Computed values

Compound, Space group, Theory, Plasma frequency [eV], Rms Fermi velocity [×10⁵ m/s], Resistivity times mean free path [×10⁻¹⁶ Ω m²], Lowest plasma frequency [eV], Highest plasma frequency [eV], Resistivity times mean free path along best axis [×10⁻¹⁶ Ω m²]
monoclinic Tm2Mo2C3, C2/m, r²SCAN, 2.71, 3.43, 25.9, 2.06, 3.33, 17.0